Computed values

DD-r2SCAN run on bixbyite yttrium sesquioxide, pair made of a silicon-for-yttrium substitution and a silicon-for-yttrium substitution, in its lowest form at each charge (remark: not checked against measurements) finished: V_rel (q = +2, E_F = VBM) = -26.4 Å³, relaxation volume ΔV_rel of the +2 charge state, Fermi energy at the conduction band edge = -17.0 Å³, lower bound over defect orientations of the formation energy change per unit tensile biaxial strain in the (001) plane, charge +2, Fermi level at VBM = 121 meV/%, (dE_f/dε_∥)_max over orientations, (001) biaxial strain, tension positive, q = +2, E_F = E_VBM = 360 meV/%, strain derivative of the defect formation energy for uniaxial stress along [110] (tensile strain positive), charge state +2, E_F at the VBM, minimum over defect orientations = -15 meV/%, strain coefficient of the formation energy (tension positive) for uniaxial loading along [110] with free lateral relaxation, most positive over orientations, charge +2, Fermi level at E_V = 167 meV/%
DD-r2SCAN run on alpha-aluminum(III) oxide (space group R-3c, no. 167), pair made of a carbon-for-oxygen substitution and a chlorine-for-oxygen substitution, in its lowest form at each charge (remark: not checked against measurements) finished: V_rel (q = +1, E_F = VBM) = 16.0 Å³, relaxation volume ΔV_rel of the +1 charge state, Fermi energy at the conduction band edge = 24.1 Å³, dE_f/dε_∥ ((001) biaxial strain, tension positive, charge state +1, E_F = E_VBM) = -399 meV/%, strain derivative of the defect formation energy for uniaxial stress along [100] (tensile strain positive), charge state +1, E_F at the VBM, minimum over defect orientations = -158 meV/%, strain coefficient of the formation energy (tension positive) for uniaxial loading along [100] with free lateral relaxation, most positive over orientations, charge +1, Fermi level at E_V = -114 meV/%
DD-r2SCAN run on monoclinic hafnium(IV) oxide, pair made of a sulfur-for-oxygen substitution and a fluorine interstitial, in its lowest form at each charge (remark: not checked against measurements) finished: V_rel (q = -1, E_F = VBM) = 9.1 Å³, relaxation volume ΔV_rel of the -1 charge state, Fermi energy at the conduction band edge = 7.8 Å³, dE_f/dε_∥ ((001) biaxial strain, tension positive, charge state -1, E_F = E_VBM) = -224 meV/%, dE_f/dε (uniaxial stress ∥ [100], tensile ε > 0, q = -1, E_F = E_VBM) = -61 meV/%
HSE run on gallium mononitride, pair made of a beryllium-for-gallium substitution and a zinc-for-gallium substitution, in its lowest form at each charge (remark: the pair may not be bound; not checked against measurements) finished: V_rel (q = -2, E_F = VBM) = -4.4 Å³, relaxation volume ΔV_rel of the -2 charge state, Fermi energy at the conduction band edge = -16.6 Å³, dE_f/dε_∥ ((001) biaxial strain, tension positive, charge state -2, E_F = E_VBM) = 129 meV/%, strain derivative of the defect formation energy for uniaxial stress along [100] (tensile strain positive), charge state -2, E_F at the VBM, minimum over defect orientations = 40 meV/%, strain coefficient of the formation energy (tension positive) for uniaxial loading along [100] with free lateral relaxation, most positive over orientations, charge -2, Fermi level at E_V = 47 meV/%
HSE run on zinc-blende AlAs (space group F-43m), interstitial Ti, in the lowest form on its migration path (remark: not checked against measurements) finished: V_rel (q = +1, E_F = VBM) = 8.5 Å³, relaxation volume ΔV_rel of the +1 charge state, Fermi energy at the conduction band edge = 5.1 Å³
DD-r2SCAN run on magnesium monoxide, pair made of a scandium-for-magnesium substitution and a hydrogen interstitial, in its lowest form at each charge (remark: not checked against measurements) finished: relaxation volume ΔV_rel of the 0 charge state = 11.3 Å³, rate of change of formation energy with (001) in-plane biaxial tensile strain at charge 0 = -178 meV/%, dE_f/dε for uniaxial stress ∥ [110] (ε > 0 in tension, q = 0, min. over orientations) = -84 meV/%, rate of change of the formation energy with uniaxial-stress tensile strain along [110], q = 0, highest value over orientations = -83 meV/%
r²SCAN run on 4H-carborundum, pair made of a vanadium-for-silicon substitution and a fluorine interstitial, in its lowest form at each charge (remark: not checked against measurements) finished: relaxation volume ΔV_rel of the 0 charge state = 10.7 Å³, rate of change of formation energy with (001) in-plane biaxial tensile strain at charge 0 = -289 meV/%, dE_f/dε for uniaxial stress ∥ [100] (ε > 0 in tension, q = 0, min. over orientations) = -120 meV/%, rate of change of the formation energy with uniaxial-stress tensile strain along [100], q = 0, highest value over orientations = -106 meV/%
HSE run on monoclinic zirconium(IV) oxide (space group P21/c, no. 14), pair made of a niobium-for-zirconium substitution and a strontium-for-zirconium substitution, in its lowest form at each charge (remark: not checked against measurements) finished: V_rel (q = -1, E_F = VBM) = 9.1 Å³, relaxation volume ΔV_rel of the -1 charge state, Fermi energy at the conduction band edge = 9.7 Å³, dE_f/dε_∥ ((001) biaxial strain, tension positive, charge state -1, E_F = E_VBM) = -186 meV/%, dE_f/dε (uniaxial stress ∥ [100], tensile ε > 0, q = -1, E_F = E_VBM) = -85 meV/%
r²SCAN run on gallium monoarsenide, chromium-for-gallium substitution, in its lowest form at each charge finished: V_rel (q = -1, E_F = VBM) = 2.7 Å³, relaxation volume ΔV_rel of the -1 charge state, Fermi energy at the conduction band edge = -15.0 Å³, lower bound over defect orientations of the formation energy change per unit tensile biaxial strain in the (001) plane, charge -1, Fermi level at VBM = -75 meV/%, (dE_f/dε_∥)_max over orientations, (001) biaxial strain, tension positive, q = -1, E_F = E_VBM = 16 meV/%, strain derivative of the defect formation energy for uniaxial stress along [110] (tensile strain positive), charge state -1, E_F at the VBM, minimum over defect orientations = -37 meV/%, strain coefficient of the formation energy (tension positive) for uniaxial loading along [110] with free lateral relaxation, most positive over orientations, charge -1, Fermi level at E_V = 8 meV/%
HSE run on β-gallium sesquioxide, pair made of a magnesium-for-gallium substitution and a silicon-for-gallium substitution, in its lowest form at each charge (remark: not checked against measurements) finished: V_rel (q = +1, E_F = VBM) = -0.6 Å³, relaxation volume ΔV_rel of the +1 charge state, Fermi energy at the conduction band edge = 6.8 Å³